Computed values

At the B2GP-PLYP-D3(BJ)//ωB97X-D3(BJ) level, the reaction SiH(NH₂)(g) + e⁻ → Si(NH₂)⁻(g) + H(g) (remark: not checked against measurements; a ground state's spin is unsure) shows a thermodynamic energy threshold E_thr at 0 K of 3.16 eV.
According to RPBE//rev-vdW-DF2, SiClI₃* dissociation to SiClI₂* and I* on C54-phase TiSi₂(131) with mixed Si/Ti termination (indexed with a < b < c) (remark: it probably has a faster way to split; no saddle, as the path falls straight to the products; a reactant or product has no intact minimum) has a barrier along the proposed path, relative to the gas-phase reactant of -1.13 eV.
At the HSE06 (relaxed in HSE06) level, an O vacancy in amorphous In-Ga-Zn oxide (In:Ga:Zn = 1:3:2) (168-atom sample no. 7, Fermi level at the conduction band minimum, against ½O2) (remark: a learned potential made the glass; not checked against measurements; the highest saddle's energy is only estimated) shows a sum of the lowest formation energy and the long-range migration barrier, charge +2 of 4.75 eV.
According to hybrid DFT (HSE06), F_O in zircon-type hafnium silicate (charge 0, spin 1/2, about Cs symmetry, nucleus: O with 1 Si at 1.64 Å and 2 Hf at 2.10 to 2.29 Å, 2.85 Å from the atom with the most spin, mean of 2 alike) (remark: this charge is never the stable one) has a ¹⁷O HFC principal value Aii (lowest in magnitude) of -36.6 MHz, a ¹⁷O principal hyperfine coupling constant (middle by magnitude) of -36.7 MHz, a ¹⁷O HFC principal value Aii (greatest in magnitude) of -67.6 MHz and a core correction A1c to the ¹⁷O Fermi-contact hyperfine coupling of 7.77 MHz.